Simulation summary

- LaYCu2O4 in P2/m: PBEsol+U (remark: doubtful: the cell and its end members may not have kept one structure) ΔE_mix vs. R-3m LaCuO₂ and R-3m YCuO₂ 16.83 meV per atom